Calculated properties

We ran DFT (PBEsol) on orthorhombic YbFeO3 in Pnma and found that its spin polarisation near the Fermi level is -66.17 % and its largest spin moment on one atom is 2.358 μB.
We ran DFT (r2SCAN) on SrMn7O12 in Im-3 (remark: doubtful: two programs disagree under PBEsol) and found that its spin polarisation near the Fermi level is 99.97 %.
We ran DFT (PBEsol) on Sc₈Ru₂ZnHg in I4/mmm and found that its spin polarisation near the Fermi level is 8.51 % and its largest spin moment on one atom is 0.171 μB.
We ran DFT (PBEsol) on Mo4GaTe4Se4 in F-43m (-0.75% biaxial strain in the (001) plane) (remark: doubtful: the smearing may have much effect on the result) and found that its spin polarisation near the Fermi level is -5.24 % and its largest spin moment on one atom is 0.134 μB.
When HfFePd6 in P4/mmm (on the lattice of HfTiPd6) is calculated with HSE03, the spin polarisation near the Fermi level is -11.94 % and the largest spin moment on one atom is 3.905 μB.
We ran r2SCAN+rVV10 on TiMnTe₈ in P422 (remark: doubtful) and found that its spin polarisation near the Fermi level is 37.27 %.
We ran r2SCAN+rVV10 on NaAc₂FeSe₆ in Fm3̄m (remark: doubtful) and found that its spin polarisation near the Fermi level is -27.45 %.
We ran DFT (PBEsol) on Nd₂Co₂Al in Immm (pressurized to 20 GPa) and found that its spin polarisation near the Fermi level is 75.60 % and its largest spin moment on one atom is 2.833 μB.
When Rb2CsRuF6 in Fm-3m is calculated with DFT (PBEsol), the spin polarisation near the Fermi level is -99.98 % and the largest spin moment on one atom is 0.820 μB.
We ran HSE06+D3(BJ) on HfVSe₂Te₂ in Cm and found that its spin polarisation near the Fermi level is 34.96 % and its largest spin moment on one atom is 1.801 μB.
We ran DFT (PBEsol) on Hf₃FeIr₂ in P4/mmm ((001) plane strained biaxially by -2.4%) and found that its spin polarisation near the Fermi level is 8.94 %, its largest spin moment on one atom is 0.937 μB, its energy relative to the unstrained cell is 7.938 meV/atom and its mean in-plane stress, positive in tension is 1.346 GPa.
When V2SSe3 in Pmn21 (+1.5% biaxial strain in the (001) plane) is calculated with rev-vdW-DF2, the spin polarisation near the Fermi level is 8.80 %, the largest spin moment on one atom is 0.691 μB, the energy relative to the unstrained cell is 3.080 meV/atom and the mean in-plane stress, positive in tension is 1.971 GPa.
When SrEuAu₄Sn₄ in P4mm is calculated with DFT (PBEsol), the spin polarisation near the Fermi level is 54.82 % and the largest spin moment on one atom is 6.567 μB.
We ran AM05 on Cs₂RhCl₅ in P4/mmm (remark: doubtful) and found that its spin polarisation near the Fermi level is -32.61 %.
When V₂Sn₃S₆Se₄ in P3m1 is calculated with TM, the spin polarisation near the Fermi level is 72.49 % and the largest spin moment on one atom is 1.255 μB.
We ran DFT (r2SCAN) on Sr₂Ti₂O₅ in Pmmm (using the Ba₂Ti₂O₅ cell parameters) (remark: doubtful) and found that its spin polarisation near the Fermi level is 60.24 %.
When Nb₄RuCo₄Ni in P4/mmm is calculated with DFT (PBEsol), the spin polarisation near the Fermi level is 12.31 %.
When VMoF6 in I4/mmm is calculated with DFT (PBEsol), the spin polarisation near the Fermi level is 98.45 % and the largest spin moment on one atom is 2.181 μB.
We ran SCAN+rVV10 on VPt3Se6Te2 in P3m1 (+1% uniaxial strain along [11-20]) and found that its spin polarisation near the Fermi level is 42.77 % and its largest spin moment on one atom is 1.864 μB.
When RuCl2F6 in R-3 is calculated with OFR2, the spin polarisation near the Fermi level is 99.74 % and the largest spin moment on one atom is 1.724 μB.
When MnFe₃Pd₃Ni in Pmm2 ((001) plane strained biaxially by +2.4%) is calculated with vdW-DF-cx, the spin polarisation near the Fermi level is -58.62 % and the largest spin moment on one atom is 3.575 μB.
We ran DFT (PBEsol) on Fe₃Ni₇ in C2/m ((001) plane strained biaxially by +1.5%) and found that its spin polarisation near the Fermi level is -62.39 %, its largest spin moment on one atom is 2.854 μB, its energy relative to the unstrained cell is 5.689 meV/atom and its mean in-plane stress, positive in tension is 5.454 GPa.
When Gd₃S₂F₄ in I4/mmm (+1.5% [001] uniaxial strain) is calculated with DFT (r2SCAN), the spin polarisation near the Fermi level is -91.65 % and the largest spin moment on one atom is 6.692 μB.
We ran DFT (PBEsol) on PuSe in Pm-3m and found that its spin polarisation near the Fermi level is 92.59 % and its largest spin moment on one atom is 5.273 μB.
We ran DFT (LDA) on V₂CrS₄Se₂ in P3m1 and found that its spin polarisation near the Fermi level is -21.56 %.
When GaMnIr₂ in P4/mmm (magnetic configuration: parallel) is calculated with DFT (LDA) (remark: doubtful: the average over energy may be far from the value at the Fermi level itself, and can even change the other way), the spin polarisation near the Fermi level is 62.82 %.
We ran hybrid DFT (HSE06) on Sc₄MoIr₃ in I4/mmm (remark: doubtful) and found that its spin polarisation near the Fermi level is -66.48 % and its largest spin moment on one atom is 2.119 μB.
We ran DFT (PBEsol) on HFeOSe in Pm ((010) plane strained biaxially by -2%) (remark: doubtful) and found that its spin polarisation near the Fermi level is -18.75 %.
When KGdRu₂O₆ in P4/mmm is calculated with LAK, the spin polarisation near the Fermi level is -83.60 %.
When D019 Fe₃Ga ((0001) plane strained biaxially by -2%) is calculated with DFT (r2SCAN), the spin polarisation near the Fermi level is -38.84 % and the largest spin moment on one atom is 2.486 μB. When unstrained Fe3Ga (Fm-3m) is measured, the ordered moment is 2.18 μB (for Fe, 298 K, site D).
We ran DFT (LDA) on Hf₃VTe₈ in R3̄m and found that its spin polarisation near the Fermi level is 35.22 %.
When Fe₅Co₃B₈ in Cm is calculated with WC, the spin polarisation near the Fermi level is -53.35 % and the largest spin moment on one atom is 1.569 μB.